DFT results

According to PBE0-D3(BJ), gaseous [Sr(NEt2)2]2 has a smallest Sr-N interatomic distance, central atom to ligand of 2.369 angstrom, a longest strontium-nitrogen distance from centre to ligand of 2.778 angstrom, an IAO net atomic charge on the central strontium atom of 1.77 e, a net Bader charge on the Sr center of 1.57 e and a d(M···M), M = central atom of 3.267 angstrom.